Relaxed structures from a DFT study of interstitial B at the C core of the Frank partial of vacancy type in SiC (P63mc)

They can include metastable forms and reference structures, such as a clean host or a free molecule. Learned potentials proposed many of the starting structures, and made any amorphous part.

The defect in the dipole's cell (BC360Si360, charge +3), relaxed in r2SCAN:
721
Lattice="15.9459 -19.0004 0.0069 16.0182 19.0004 0.1043 0 0 12.3107" pbc="T T T"
Si 17.688 -13.533 0.04
C 17.711 -11.622 0.046
Si 15.936 -10.963 0.028
C 15.942 -9.072 0.032
Si 16.001 -5.934 0.046
Si 12.596 -3.366 0.041
Si 3.508 0.343 0.031
C 3.553 2.269 0.039
Si 21.259 -10.859 0.069
C 21.258 -8.981 0.064
Si 19.477 -8.422 0.055
Si 24.803 -8.034 0.069
C 19.492 -6.539 0.063
Si 21.246 -5.857 0.071
C 16.054 -4.064 0.068
C 21.264 -3.994 0.085
Si 17.817 -3.437 0.085
C 17.893 -1.565 0.118
C 12.748 -1.537 0.102
Si 11.059 -0.91 0.109
Si 16.16 -0.94 0.11
Si 21.366 -0.911 0.135
C 16.126 0.926 0.136
Si 9.301 1.052 0.119
Si 14.397 1.544 0.127
C 8.958 2.857 0.111
Si 5.341 2.986 0.082
C 14.283 3.402 0.113
C 19.483 3.422 0.132
Si 10.735 3.752 0.112
Si 21.241 3.989 0.133
Si 16.029 4.056 0.117
C 5.353 4.918 0.071
C 10.678 5.598 0.097
Si 7.1 5.767 0.084
C 16.002 5.928 0.103
C 21.267 5.85 0.099
Si 12.457 6.377 0.098
Si 17.766 6.572 0.101
C 7.123 7.663 0.074
C 12.467 8.251 0.086
C 17.766 8.466 0.085
Si 10.661 8.686 0.081
Si 15.991 9.08 0.084
C 10.666 10.564 0.067
C 11.077 0.888 0.16
Si 19.538 1.553 0.189
C 21.272 0.918 0.281
B 7.509 -0.485 0.682
C 8.056 -3.428 1.324
Si 8.008 -5.312 1.428
C 25.257 0.463 1.354
C 16.756 -16.739 1.543
C 13.222 -14.038 1.528
C 9.727 -11.109 1.518
Si 13.283 -10.83 1.544
C 13.275 -8.94 1.547
C 7.951 -8.403 1.49
Si 11.527 -8.173 1.523
C 11.546 -6.29 1.52
C 6.184 -5.688 1.486
Si 9.875 -3.09 1.521
C 2.643 -2.883 1.488
Si 4.468 -2.285 1.49
Si 24.232 -1.101 1.539
Si 0.743 0.338 1.513
Si 27.177 0.532 1.502
C 18.597 -14.174 1.583
Si 15.016 -13.482 1.551
Si 20.371 -13.462 1.605
C 15.039 -11.567 1.563
C 20.391 -11.554 1.604
Si 18.596 -10.973 1.589
C 18.601 -9.082 1.59
C 23.928 -8.741 1.608
Si 16.834 -8.452 1.576
Si 22.123 -8.292 1.605
C 16.857 -6.566 1.586
C 22.127 -6.429 1.609
Si 13.366 -5.854 1.558
Si 18.623 -5.932 1.602
Si 23.874 -5.704 1.603
C 18.662 -4.061 1.621
C 13.431 -4.003 1.582
C 23.853 -3.886 1.597
Si 15.215 -3.429 1.608
Si 20.411 -3.4 1.63
Si 25.505 -2.973 1.597
C 29.113 -2.932 1.585
C 15.311 -1.563 1.646
Si 13.596 -0.932 1.643
C 4.424 -0.315 1.581
C 30.872 -0.301 1.591
C 6.29 2.422 1.645
C 27.354 2.52 1.586
Si 2.62 2.912 1.569
Si 29.17 3.029 1.613
Si 8.015 3.336 1.649
Si 23.867 3.797 1.578
C 8.016 5.225 1.63
C 23.924 5.643 1.591
C 13.364 5.835 1.639
C 18.633 5.932 1.644
Si 25.745 5.994 1.61
Si 9.771 6.106 1.633
Si 15.124 6.537 1.639
Si 20.409 6.506 1.636
C 9.795 7.981 1.622
Si 7.982 8.387 1.612
C 15.122 8.422 1.626
C 20.414 8.39 1.618
Si 23.991 8.705 1.604
Si 13.33 8.944 1.623
Si 18.654 9.077 1.621
C 13.322 10.842 1.609
C 18.646 10.98 1.61
Si 11.515 11.302 1.605
Si 22.206 11.394 1.604
Si 16.862 11.636 1.608
C 11.502 13.216 1.595
C 16.852 13.563 1.598
Si 13.222 14.09 1.591
Si 18.647 14.18 1.597
Si 14.967 16.758 1.587
C 20.503 -1.541 1.666
C 10.037 -1.245 1.654
Si 18.748 -0.936 1.663
C 13.58 0.912 1.671
C 18.695 0.928 1.716
Si 11.855 1.497 1.685
Si 16.962 1.562 1.681
C 11.667 3.306 1.655
C 16.887 3.437 1.659
C 22.082 3.36 1.678
Si 13.41 3.988 1.652
Si 18.636 4.056 1.666
C 8.853 -0.206 1.75
Si 22.163 1.516 1.86
C 7.436 -0.858 2.074
Si 6.054 0.54 2.086
Si 7.223 -2.659 2.817
Si 24.473 1.274 2.837
C 14.024 -16.688 3.049
Si 8.862 -7.891 3.029
C 8.864 -5.996 2.992
Si 5.324 -4.967 3.025
C 5.374 -2.99 3.006
Si 15.845 -16.085 3.079
C 15.899 -14.163 3.093
Si 17.69 -13.533 3.118
Si 12.371 -13.302 3.066
C 17.712 -11.621 3.124
C 12.381 -11.391 3.079
Si 15.936 -10.963 3.106
Si 21.257 -10.859 3.147
Si 10.636 -10.587 3.06
C 15.942 -9.072 3.11
C 21.257 -8.981 3.142
C 10.611 -8.697 3.058
Si 14.188 -8.376 3.092
Si 19.477 -8.421 3.133
Si 24.803 -8.033 3.147
C 14.215 -6.499 3.099
C 19.491 -6.538 3.141
C 24.807 -6.166 3.141
Si 16 -5.934 3.124
Si 21.246 -5.857 3.149
Si 10.694 -5.622 3.055
Si 26.527 -5.265 3.14
C 16.053 -4.064 3.146
C 10.754 -3.753 3.069
Si 12.595 -3.37 3.119
Si 23.001 -3.312 3.134
C 26.499 -3.335 3.134
Si 28.159 -2.331 3.118
C 23.163 -1.416 3.108
C 1.659 -0.312 3.061
C 28.052 -0.27 3.068
Si 3.449 0.331 3.108
Si 29.939 0.36 3.122
C 3.548 2.274 3.117
C 24.686 3.092 3.099
Si 26.532 3.321 3.13
C 26.592 5.242 3.149
Si 23.067 6.322 3.139
C 23.072 8.196 3.142
C 10.666 10.564 3.145
C 21.307 10.842 3.145
C 15.978 10.985 3.15
Si 14.178 11.554 3.145
Si 19.542 11.584 3.147
C 14.154 13.496 3.133
C 19.54 13.514 3.136
Si 15.933 14.19 3.135
C 15.905 16.121 3.128
Si 17.718 16.758 3.136
C 21.265 -3.994 3.162
Si 17.817 -3.437 3.163
C 17.893 -1.565 3.196
C 12.742 -1.539 3.178
Si 11.054 -0.915 3.185
Si 16.161 -0.94 3.189
Si 21.367 -0.911 3.213
C 11.045 0.88 3.217
C 16.129 0.926 3.218
Si 9.256 1.026 3.238
Si 14.4 1.545 3.209
C 8.959 2.852 3.191
Si 5.327 3.053 3.167
C 14.285 3.402 3.193
C 19.484 3.422 3.21
Si 10.732 3.752 3.189
Si 21.241 3.989 3.211
Si 16.03 4.057 3.195
C 5.344 4.953 3.151
C 10.677 5.6 3.175
Si 7.101 5.777 3.163
C 16.003 5.929 3.181
C 21.267 5.85 3.177
Si 12.457 6.377 3.175
Si 17.767 6.572 3.18
C 7.123 7.669 3.153
C 12.467 8.251 3.164
C 17.766 8.466 3.164
Si 10.661 8.687 3.159
Si 21.319 8.947 3.154
Si 15.991 9.08 3.162
Si 19.539 1.553 3.268
C 21.274 0.918 3.359
C 8.047 -3.388 4.406
C 25.257 0.463 4.432
Si 7.999 -5.293 4.509
Si 6.099 0.512 4.477
C 16.755 -16.739 4.622
C 13.222 -14.038 4.606
Si 15.016 -13.481 4.629
C 15.039 -11.567 4.64
C 9.727 -11.108 4.596
Si 13.283 -10.83 4.622
C 13.275 -8.94 4.625
C 7.949 -8.405 4.569
Si 11.528 -8.174 4.602
C 11.547 -6.292 4.599
Si 13.366 -5.855 4.636
C 6.182 -5.683 4.564
Si 9.872 -3.098 4.602
C 2.638 -2.886 4.565
Si 4.459 -2.284 4.564
Si 24.233 -1.101 4.617
C 4.395 -0.324 4.65
Si 0.743 0.338 4.601
Si 27.177 0.532 4.58
C 18.596 -14.173 4.663
Si 20.37 -13.458 4.695
C 20.39 -11.551 4.687
Si 18.596 -10.972 4.668
C 18.601 -9.081 4.668
C 23.928 -8.74 4.687
Si 16.834 -8.451 4.654
Si 22.123 -8.292 4.683
C 16.857 -6.565 4.664
C 22.127 -6.428 4.687
Si 18.623 -5.932 4.68
Si 23.874 -5.704 4.68
C 18.662 -4.061 4.699
C 13.43 -4.003 4.66
C 23.853 -3.886 4.675
Si 15.215 -3.428 4.685
Si 20.411 -3.4 4.707
Si 25.505 -2.973 4.674
C 29.113 -2.932 4.663
C 15.306 -1.562 4.722
C 20.503 -1.541 4.744
C 10.011 -1.252 4.726
Si 13.591 -0.932 4.719
Si 18.748 -0.936 4.742
C 8.805 -0.289 4.725
C 30.872 -0.301 4.673
C 13.563 0.912 4.745
Si 11.83 1.492 4.748
C 6.274 2.437 4.718
C 27.354 2.52 4.663
Si 2.618 2.912 4.651
Si 29.17 3.029 4.69
Si 8.003 3.337 4.719
C 11.663 3.302 4.729
C 16.888 3.437 4.737
Si 23.867 3.797 4.656
Si 13.408 3.987 4.728
Si 18.637 4.057 4.744
C 8.015 5.225 4.707
C 23.924 5.643 4.668
C 13.362 5.834 4.716
C 18.633 5.932 4.722
Si 25.745 5.995 4.688
Si 9.77 6.107 4.71
Si 15.123 6.537 4.717
Si 20.409 6.506 4.714
C 9.795 7.982 4.7
Si 7.981 8.389 4.692
C 15.121 8.422 4.704
C 20.414 8.39 4.697
Si 23.991 8.704 4.683
Si 13.33 8.944 4.7
Si 18.654 9.078 4.7
C 13.322 10.842 4.687
C 18.646 10.982 4.689
Si 11.514 11.302 4.683
Si 22.207 11.397 4.682
Si 16.862 11.636 4.687
C 11.502 13.216 4.673
C 16.851 13.563 4.676
Si 13.222 14.09 4.669
Si 18.646 14.18 4.675
Si 14.967 16.759 4.666
C 18.697 0.928 4.795
Si 16.964 1.562 4.76
C 22.083 3.361 4.756
Si 22.164 1.516 4.938
C 7.505 -0.667 5.132
Si 7.227 -2.568 5.885
Si 24.474 1.274 5.915
C 14.022 -16.688 6.126
Si 12.371 -13.302 6.143
Si 10.636 -10.586 6.137
C 10.61 -8.695 6.136
Si 8.86 -7.886 6.105
C 8.862 -5.988 6.066
Si 10.694 -5.62 6.133
Si 5.331 -4.95 6.101
C 10.753 -3.753 6.148
C 5.382 -2.965 6.079
C 1.686 -0.307 6.144
C 28.05 -0.27 6.146
Si 15.843 -16.084 6.156
C 15.897 -14.163 6.171
Si 17.687 -13.532 6.197
C 17.711 -11.62 6.202
C 12.381 -11.39 6.156
Si 15.936 -10.963 6.184
Si 21.258 -10.857 6.227
C 15.942 -9.072 6.188
C 21.257 -8.98 6.22
Si 14.188 -8.376 6.17
Si 19.477 -8.421 6.211
Si 24.803 -8.033 6.225
C 14.215 -6.499 6.177
C 19.491 -6.538 6.219
C 24.807 -6.165 6.219
Si 16 -5.934 6.202
Si 21.246 -5.857 6.227
Si 26.527 -5.265 6.218
C 16.053 -4.064 6.223
C 21.265 -3.994 6.24
Si 12.593 -3.369 6.195
Si 17.816 -3.437 6.24
Si 23.001 -3.312 6.212
C 26.499 -3.336 6.212
Si 28.158 -2.331 6.196
C 12.73 -1.537 6.25
C 23.163 -1.416 6.186
Si 3.504 0.341 6.183
Si 29.935 0.359 6.199
C 3.549 2.271 6.195
Si 5.333 3.004 6.241
C 24.687 3.092 6.177
Si 26.532 3.321 6.208
C 5.348 4.93 6.231
C 26.592 5.243 6.227
Si 7.098 5.771 6.241
Si 23.067 6.322 6.217
C 7.122 7.666 6.231
C 23.072 8.196 6.22
C 12.466 8.25 6.241
C 17.766 8.466 6.242
Si 10.66 8.687 6.237
Si 21.319 8.949 6.232
Si 15.991 9.08 6.24
C 10.666 10.564 6.223
C 21.308 10.845 6.223
C 15.978 10.985 6.228
Si 14.178 11.555 6.223
Si 19.545 11.589 6.225
C 14.155 13.497 6.211
C 19.546 13.521 6.214
Si 15.934 14.192 6.213
C 15.908 16.124 6.207
Si 17.724 16.763 6.215
C 17.891 -1.564 6.273
Si 11.038 -0.918 6.26
Si 16.158 -0.939 6.265
Si 21.367 -0.911 6.291
C 11.012 0.877 6.28
C 16.124 0.926 6.292
Si 14.393 1.544 6.28
Si 19.54 1.553 6.346
C 8.943 2.843 6.266
C 14.284 3.402 6.268
C 19.484 3.423 6.288
Si 10.73 3.749 6.262
Si 21.241 3.99 6.289
Si 16.029 4.056 6.272
C 10.674 5.596 6.251
C 16.002 5.928 6.258
C 21.267 5.85 6.255
Si 12.456 6.376 6.253
Si 17.766 6.572 6.257
C 21.274 0.918 6.437
Si 9.222 1.026 6.386
C 8.053 -3.368 7.476
C 25.257 0.463 7.51
C 7.949 -8.402 7.645
C 6.186 -5.674 7.64
Si 8.001 -5.279 7.579
C 2.644 -2.883 7.644
Si 4.469 -2.283 7.64
C 16.753 -16.739 7.699
C 18.595 -14.174 7.739
C 13.222 -14.038 7.684
Si 15.015 -13.481 7.707
C 15.038 -11.567 7.718
C 9.727 -11.108 7.673
Si 18.596 -10.972 7.745
Si 13.283 -10.83 7.7
C 18.601 -9.082 7.746
C 13.275 -8.939 7.703
Si 16.834 -8.451 7.732
Si 11.528 -8.172 7.68
C 16.858 -6.565 7.741
C 11.546 -6.29 7.678
Si 13.365 -5.853 7.713
C 13.429 -4.001 7.737
Si 9.879 -3.083 7.681
C 29.112 -2.932 7.74
Si 24.232 -1.101 7.694
C 4.424 -0.324 7.734
C 30.869 -0.301 7.747
Si 0.74 0.338 7.669
Si 27.176 0.532 7.658
C 27.354 2.52 7.741
Si 2.616 2.911 7.723
Si 23.868 3.797 7.734
C 23.924 5.643 7.746
Si 13.222 14.09 7.747
Si 14.966 16.759 7.743
Si 20.37 -13.461 7.764
C 20.39 -11.553 7.763
C 23.929 -8.741 7.764
Si 22.123 -8.292 7.761
C 22.127 -6.429 7.765
Si 18.623 -5.932 7.758
Si 23.874 -5.704 7.758
C 18.662 -4.061 7.776
C 23.853 -3.886 7.753
Si 15.214 -3.428 7.762
Si 20.411 -3.4 7.785
Si 25.505 -2.973 7.752
C 15.303 -1.562 7.797
C 20.503 -1.541 7.822
C 10.043 -1.243 7.816
Si 13.586 -0.934 7.795
Si 18.747 -0.936 7.818
C 13.555 0.91 7.813
Si 11.821 1.489 7.825
Si 16.962 1.562 7.835
C 6.283 2.392 7.784
Si 29.17 3.029 7.768
Si 8.002 3.331 7.805
C 11.66 3.3 7.802
C 16.887 3.437 7.814
C 22.083 3.36 7.833
Si 13.406 3.985 7.804
Si 18.637 4.056 7.821
C 8.014 5.22 7.784
C 13.361 5.833 7.793
C 18.633 5.932 7.799
Si 25.745 5.995 7.766
Si 9.77 6.103 7.789
Si 15.122 6.536 7.794
Si 20.409 6.507 7.791
C 9.795 7.979 7.777
Si 7.981 8.387 7.769
C 15.12 8.421 7.781
C 20.414 8.391 7.774
Si 23.991 8.706 7.76
Si 13.329 8.943 7.778
Si 18.655 9.079 7.777
C 13.322 10.841 7.764
C 18.647 10.984 7.766
Si 11.514 11.302 7.76
Si 22.209 11.402 7.759
Si 16.863 11.637 7.764
C 11.502 13.216 7.75
C 16.854 13.564 7.754
Si 18.649 14.183 7.753
C 8.833 -0.245 7.851
C 18.695 0.928 7.871
Si 22.164 1.516 8.016
Si 6.099 0.488 8.127
C 7.528 -0.699 8.232
Si 7.241 -2.583 8.968
Si 24.473 1.275 8.993
C 8.862 -5.983 9.139
C 14.023 -16.689 9.205
Si 15.844 -16.085 9.234
C 15.898 -14.163 9.249
Si 12.371 -13.301 9.221
C 12.381 -11.39 9.234
Si 10.636 -10.586 9.215
C 10.61 -8.695 9.213
Si 14.188 -8.376 9.247
Si 8.861 -7.884 9.18
Si 10.694 -5.613 9.211
Si 5.334 -4.95 9.18
C 10.753 -3.745 9.229
C 5.389 -2.965 9.157
C 1.66 -0.312 9.213
C 28.051 -0.27 9.224
Si 17.689 -13.534 9.274
C 17.711 -11.622 9.28
Si 15.936 -10.963 9.262
Si 21.258 -10.86 9.303
C 15.942 -9.072 9.265
C 21.257 -8.982 9.298
Si 19.477 -8.422 9.289
Si 24.803 -8.034 9.302
C 14.216 -6.498 9.254
C 19.492 -6.538 9.296
C 24.807 -6.166 9.297
Si 16.001 -5.934 9.279
Si 21.246 -5.857 9.304
Si 26.527 -5.265 9.295
C 16.053 -4.063 9.3
C 21.264 -3.994 9.318
Si 12.594 -3.366 9.275
Si 17.816 -3.437 9.317
Si 23.001 -3.312 9.29
C 26.499 -3.336 9.29
Si 28.159 -2.331 9.274
C 17.891 -1.564 9.35
C 12.743 -1.537 9.334
C 23.163 -1.416 9.263
Si 11.052 -0.913 9.349
Si 16.157 -0.94 9.341
Si 3.45 0.332 9.257
Si 29.938 0.36 9.277
C 3.544 2.269 9.269
C 8.95 2.833 9.337
Si 5.326 3.026 9.314
C 24.687 3.092 9.255
Si 26.532 3.322 9.285
C 14.282 3.401 9.344
Si 10.727 3.742 9.34
Si 16.028 4.056 9.349
C 5.347 4.936 9.302
C 26.592 5.243 9.305
C 10.675 5.593 9.329
Si 7.101 5.772 9.318
C 16.002 5.928 9.335
C 21.267 5.85 9.333
Si 23.067 6.322 9.294
Si 12.455 6.374 9.33
Si 17.766 6.572 9.335
C 7.123 7.665 9.308
C 12.466 8.249 9.319
C 23.072 8.197 9.297
C 17.766 8.466 9.319
Si 10.66 8.686 9.314
Si 21.32 8.95 9.309
Si 15.991 9.08 9.317
C 10.666 10.563 9.301
C 21.309 10.846 9.3
C 15.978 10.985 9.305
Si 14.178 11.554 9.301
Si 19.546 11.589 9.302
C 14.154 13.496 9.288
C 19.548 13.522 9.292
Si 15.933 14.191 9.29
C 15.905 16.121 9.283
Si 17.719 16.758 9.291
Si 21.367 -0.91 9.368
C 11.032 0.882 9.369
C 16.122 0.926 9.366
Si 9.231 0.998 9.442
Si 14.39 1.543 9.355
Si 19.539 1.553 9.423
C 19.484 3.422 9.365
Si 21.241 3.989 9.366
C 21.273 0.918 9.514
C 8.056 -3.376 10.555
Si 6.108 0.449 10.624
C 25.257 0.463 10.587
C 7.95 -8.403 10.721
C 6.188 -5.678 10.718
Si 8.006 -5.287 10.659
C 2.64 -2.887 10.719
Si 4.461 -2.287 10.714
Si 27.176 0.532 10.735
C 16.756 -16.74 10.778
C 18.597 -14.176 10.818
C 13.222 -14.038 10.761
Si 15.015 -13.482 10.784
Si 20.373 -13.467 10.846
C 15.038 -11.567 10.796
C 20.392 -11.558 10.841
C 9.727 -11.108 10.751
Si 18.597 -10.974 10.823
Si 13.283 -10.83 10.777
C 18.602 -9.083 10.823
C 13.275 -8.939 10.78
C 23.929 -8.742 10.842
Si 16.835 -8.452 10.809
Si 22.124 -8.292 10.838
Si 11.528 -8.172 10.756
C 16.858 -6.566 10.818
C 22.127 -6.429 10.842
C 11.547 -6.29 10.753
Si 13.366 -5.853 10.791
Si 18.623 -5.932 10.835
Si 23.874 -5.704 10.836
C 13.431 -4.002 10.815
C 23.853 -3.886 10.831
Si 15.215 -3.428 10.84
Si 9.876 -3.059 10.757
Si 25.505 -2.973 10.83
C 29.113 -2.932 10.818
Si 24.232 -1.101 10.772
C 4.393 -0.328 10.788
C 30.872 -0.302 10.828
Si 0.745 0.337 10.754
C 27.354 2.52 10.819
Si 2.619 2.91 10.805
Si 29.17 3.029 10.846
Si 23.867 3.797 10.811
C 23.924 5.643 10.824
Si 25.745 5.995 10.843
Si 7.982 8.386 10.846
Si 23.991 8.706 10.836
C 13.322 10.841 10.842
C 18.647 10.982 10.842
Si 11.515 11.301 10.838
Si 22.21 11.4 10.836
Si 16.862 11.636 10.841
C 11.502 13.215 10.828
C 16.852 13.562 10.831
Si 13.222 14.09 10.824
Si 18.647 14.18 10.83
Si 14.968 16.759 10.821
C 18.662 -4.061 10.854
Si 20.411 -3.4 10.862
C 15.31 -1.562 10.877
C 20.502 -1.541 10.899
C 10.034 -1.216 10.894
Si 13.594 -0.934 10.875
Si 18.747 -0.936 10.895
C 13.568 0.911 10.894
C 18.694 0.928 10.948
Si 11.839 1.491 10.906
Si 16.96 1.561 10.912
C 6.279 2.389 10.856
Si 8.003 3.324 10.873
C 11.662 3.301 10.883
C 16.886 3.437 10.891
C 22.082 3.36 10.911
Si 13.407 3.986 10.882
Si 18.636 4.056 10.899
C 8.014 5.217 10.859
C 13.362 5.833 10.871
C 18.633 5.932 10.877
Si 9.771 6.102 10.865
Si 15.122 6.536 10.872
Si 20.409 6.506 10.868
C 9.795 7.978 10.855
C 15.121 8.422 10.859
C 20.414 8.391 10.851
Si 13.33 8.943 10.855
Si 18.654 9.078 10.854
C 8.864 -0.11 10.974
Si 22.163 1.516 11.093
C 7.453 -0.597 11.484
Si 7.218 -2.651 12.048
Si 24.473 1.274 12.071
C 8.867 -5.995 12.216
C 5.373 -2.979 12.237
C 14.023 -16.689 12.282
Si 15.844 -16.084 12.312
C 15.898 -14.163 12.326
Si 12.371 -13.302 12.299
C 12.381 -11.391 12.312
Si 10.637 -10.587 12.292
C 10.611 -8.698 12.29
Si 14.188 -8.376 12.325
Si 8.863 -7.89 12.256
C 14.215 -6.499 12.332
Si 10.695 -5.614 12.284
Si 5.327 -4.964 12.259
C 10.755 -3.744 12.299
C 23.163 -1.416 12.341
C 1.69 -0.308 12.296
C 28.05 -0.27 12.301
C 24.687 3.092 12.332
C 24.807 -6.166 12.374
Si 26.527 -5.265 12.373
Si 23.001 -3.312 12.367
C 26.499 -3.336 12.367
Si 28.159 -2.331 12.351
Si 29.936 0.359 12.354
Si 26.532 3.321 12.363
C 26.592 5.242 12.382
Si 23.067 6.322 12.371
C 23.072 8.197 12.375
Si 21.319 8.948 12.386
C 21.308 10.843 12.376
C 15.978 10.985 12.382
Si 14.178 11.555 12.378
Si 19.543 11.585 12.379
C 14.155 13.497 12.366
C 19.543 13.516 12.369
Si 15.934 14.192 12.368
C 15.909 16.124 12.361
Si 17.725 16.763 12.37
